First-principles data

## bare Au(111) surface, ordered monolayer of the carboxylic acid C12H24O3 (R-COOH → RCOO* + ½ H2, R = 11-hydroxyundecyl), packing density 5.49 molecules/nm², 2 per supercell
r²SCAN+rVV10 on rev-vdW-DF2 geometries results
remark: not checked against measurements; without the herringbone reconstruction
ΔE<sub>rxn</sub> per molecule (vs uncoated surface + gas, negative if favourable): -0.94 eV
surface work function prior to functionalisation: 5.28 eV

## bare Co(0001) surface, ordered monolayer of the alcohol C12H26O (R-OH → RO* + ½ H2, R = dodecyl), packing density 3.81 molecules/nm², 1 per supercell
optB88-vdW on rev-vdW-DF2 geometries results
remark: not checked against measurements
ΔE<sub>rxn</sub> per molecule (vs uncoated surface + gas, negative if favourable): -2.14 eV

## clean MgO(100), ordered monolayer of the sulfonic acid C12H26O3S (R-SO3H → RSO3* + H*, R = dodecyl, H* on a surface anion), packing density 3.25 molecules/nm², 2 per supercell
optB88-vdW on rev-vdW-DF2 geometries results
remark: not checked against measurements
ΔE<sub>rxn</sub> per molecule (vs uncoated surface + gas, negative if favourable): -3.44 eV

## diamond(111) with complete H termination of the top C atoms, one H each, ordered monolayer of the alkene C8H8 (C-H* + R-CH=CH2 → C-CH2CH2R*, R = phenyl), packing density 3.65 molecules/nm², 1 per supercell
BEEF-vdW on rev-vdW-DF2 geometries results
remark: not checked against measurements
ΔE<sub>rxn</sub> per molecule (vs uncoated surface + gas, negative if favourable): -0.09 eV